We ran DFT-r2SCAN on the calcium palladium phosphide Ca2PdP2 (space group C2/m) and found that its mean Bader effective charge QB of Ca is 1.41 e, its mean Bader effective charge QB of Pd is -0.68 e and its mean Bader effective charge QB of P is -1.07 e.
When La2Pd4CuAl3 (space group P-4m2) is calculated with DFT-r2SCAN, the mean Bader effective charge QB of La is 1.58 e, the mean Bader effective charge QB of Pd is -1.81 e, the mean Bader effective charge QB of Cu is -0.14 e and the mean Bader effective charge QB of Al is 1.40 e.
We ran DFT-r2SCAN on La2Au3Zn5 (space group Ibam) and found that its mean Bader effective charge QB of La is 1.64 e, its mean Bader effective charge QB of Au is -1.15 e and its mean Bader effective charge QB of Zn is 0.03 e.
When the vanadium chromium iridium silicide VCrIrSi (space group F-43m) is calculated with DFT-r2SCAN, the mean Bader effective charge QB of V is 1.10 e, the mean Bader effective charge QB of Cr is 0.32 e, the mean Bader effective charge QB of Ir is -1.75 e and the mean Bader effective charge QB of Si is 0.33 e.
We ran DFT-r2SCAN on Na5PS4Cl2 (space group Amm2) and found that its mean Bader effective charge QB of Na is 0.87 e, its mean Bader effective charge QB of P is 1.58 e, its mean Bader effective charge QB of S is -1.04 e and its mean Bader effective charge QB of Cl is -0.89 e.
When Yb2Pd2Cd (space group P4/mbm) is calculated with DFT-r2SCAN, the mean Bader effective charge QB of Yb is 1.38 e, the mean Bader effective charge QB of Pd is -1.23 e and the mean Bader effective charge QB of Cd is -0.30 e.
We ran DFT-r2SCAN on pseudobrookite-type Ga2TiO5 and found that its mean Bader effective charge QB of Ga is 2.03 e, its mean Bader effective charge QB of Ti is 2.35 e and its mean Bader effective charge QB of O is -1.28 e.
We ran DFT-r2SCAN on the zirconium cadmium hydride Zr3CdH (space group Pm-3m) and found that its mean Bader effective charge QB of Zr is 0.75 e, its mean Bader effective charge QB of Cd is -1.43 e and its mean Bader effective charge QB of H is -0.83 e.
When the nickel silicide Ni5Si3 (space group Cmmm) is calculated with DFT-r2SCAN, the mean Bader effective charge QB of Ni is -0.29 e and the mean Bader effective charge QB of Si is 0.49 e.
We ran r2SCAN+rVV10 on the lanthanum iron iodide La2Fe2I (space group P63/mmc) and found that its mean Bader effective charge QB of La is 1.29 e, its mean Bader effective charge QB of Fe is -0.89 e and its mean Bader effective charge QB of I is -0.81 e.
We ran DFT-r2SCAN on the potassium lithium zirconium sulfide K3LiZr3S8 (space group R-3m) and found that its mean Bader effective charge QB of K is 0.82 e, its mean Bader effective charge QB of Li is 0.90 e, its mean Bader effective charge QB of Zr is 2.22 e and its mean Bader effective charge QB of S is -1.25 e.
We ran DFT-r2SCAN on the niobium vanadium germanide Nb3V2Ge3 (space group P63/mcm) and found that its mean Bader effective charge QB of Nb is 0.76 e, its mean Bader effective charge QB of V is 0.79 e and its mean Bader effective charge QB of Ge is -1.29 e.
When the thallium indium chromium selenide Tl3InCr2Se6 (space group C2/m) is calculated with r2SCAN+rVV10, the mean Bader effective charge QB of Tl is 0.55 e, the mean Bader effective charge QB of In is 1.22 e, the mean Bader effective charge QB of Cr is 1.27 e and the mean Bader effective charge QB of Se is -0.90 e.
When intermetallic Hf3Pd12Zn (space group P4/mmm) is calculated with DFT-r2SCAN, the mean Bader effective charge QB of Hf is 1.85 e, the mean Bader effective charge QB of Pd is -0.50 e and the mean Bader effective charge QB of Zn is 0.52 e.
When Ag7FeF12 (space group R-3) is calculated with r2SCAN+U, the mean Bader effective charge QB of Ag is 0.94 e, the mean Bader effective charge QB of Fe is 2.13 e and the mean Bader effective charge QB of F is -0.72 e.
When intermetallic MgPd2In6 (space group C2/m) is calculated with DFT-r2SCAN, the mean Bader effective charge QB of Mg is 1.58 e, the mean Bader effective charge QB of Pd is -1.17 e and the mean Bader effective charge QB of In is 0.13 e.
When C10H12Co2N2O10 (space group P21/c) is calculated with r2SCAN+rVV10, the mean Bader effective charge QB of N is -1.29 e, the mean Bader effective charge QB of H is 0.29 e, the mean Bader effective charge QB of Co is 1.45 e, the mean Bader effective charge QB of C is 0.89 e and the mean Bader effective charge QB of O is -1.27 e.
We ran DFT-r2SCAN on Rb3InSi5O12(OH)2 (space group Cc) and found that its mean Bader effective charge QB of Rb is 0.89 e, its mean Bader effective charge QB of In is 2.08 e, its mean Bader effective charge QB of H is 0.61 e, its mean Bader effective charge QB of Si is 3.33 e and its mean Bader effective charge QB of O is -1.62 e.
We ran r2SCAN+rVV10 on the strontium gallium telluride SrGa4Te7 (space group Pmn21) and found that its mean Bader effective charge QB of Sr is 1.55 e, its mean Bader effective charge QB of Ga is 0.68 e and its mean Bader effective charge QB of Te is -0.61 e.
We ran DFT-r2SCAN on Ti3Ta (space group Cmcm) and found that its mean Bader effective charge QB of Ti is 0.57 e and its mean Bader effective charge QB of Ta is -1.70 e.
We ran r2SCAN+rVV10 on the calcium lanthanum arsenide CaLa2As3 (space group P-3m1) and found that its mean Bader effective charge QB of Ca is 1.44 e, its mean Bader effective charge QB of La is 1.65 e and its mean Bader effective charge QB of As is -1.58 e.
We ran r2SCAN+rVV10 on Fr3IF2 (space group Immm) and found that its mean Bader effective charge QB of Fr is 0.87 e, its mean Bader effective charge QB of I is -0.81 e and its mean Bader effective charge QB of F is -0.90 e.
When the strontium gold nitride Sr8AuN2 (space group C2/m) is calculated with r2SCAN+rVV10, the mean Bader effective charge QB of Sr is 0.77 e, the mean Bader effective charge QB of Au is -1.99 e and the mean Bader effective charge QB of N is -2.10 e.
When YScPd (space group Pnma) is calculated with DFT-r2SCAN, the mean Bader effective charge QB of Y is 1.46 e, the mean Bader effective charge QB of Sc is 1.36 e and the mean Bader effective charge QB of Pd is -2.82 e.